{"formula": "amorphous InGaZnO4 generated with a cooling rate of 270 K/ps", "case": "Ga atom (neighbours O at 1.92, 1.93, 2.01, 2.15 and 2.33 Å; H at 1.67 Å; nearest metal Ga at 2.83 Å; 1.67 Å from the defect) at an O vacancy holding one H (charge +1; as H on metal; the missing O was bonded to 1 In, 1 Ga and 2 Zn; nearest metals Ga at 1.9 Å, In at 2.2 Å, Zn at 2.3 Å, Zn at 2.5 Å and Zn at 3.6 Å)", "xc": "r2SCAN meta-GGA", "remark": "not checked against measurements; a learned potential made the glass; includes a lasting rearrangement of the glass; without the cell's charged background, about 0.2 eV higher per unit of positive charge; with the core hole its sign may differ", "initial-state Ga 1s binding energy relative to the average for gallium in the defect-free film [eV]": 0.07, "initial-state Ga 1s core-level binding energy shift relative to the same atom in the defect-free structure [eV]": 0.19}